Calculated properties

formula  symmetry  case  method  absorption edge at α = 10 μm⁻¹ [eV]  reflectivity at 589 nm [%]  589 nm refractive index  k at 589 nm  193 nm refractive index  k at 193 nm
monoclinic Cd$_3$PbS$_4$  Pm, No. 6  -  HSE06  3.008  18.17  2.486  0.000  2.250  1.681
SO3  P21/c  +3% biaxial strain in the (001) plane  TASK  7.787  5.223  1.593  0.000  1.784  0.000
orthorhombic AsK$_2$Li$_4$Sb  Pmm2, No. 25  +2.25% biaxial strain in the (001) plane  PBEsol  2.082  32.71  3.596  0.504  0.740  1.416
monoclinic Hg$_2$Mg$_2$S$_3$Te  Cm, No. 8  -  r2SCAN  2.257  22.33  2.729  0.387  2.248  1.573
orthorhombic BiCdPSr$_2$  Cmc2$_1$, No. 36  on the lattice of Ca2CdPBi  PBEsol  1.673  43.93  4.548  1.291  1.196  1.780
monoclinic AlGa$_4$In$_3$N$_8$  Pm, No. 6  -  HSE06  3.271  18.92  2.539  0.054  2.598  1.067
TlSe-type indium monotelluride  -  +2.4% uniaxial strain along [001], other dimensions held  r2SCAN  1.875  41.13  4.468  0.679  1.037  2.129
hexagonal gallium ferrite  P6$_3$/mmc, No. 194  -  HSE06  4.137  12.74  2.110  0.000  1.976  1.180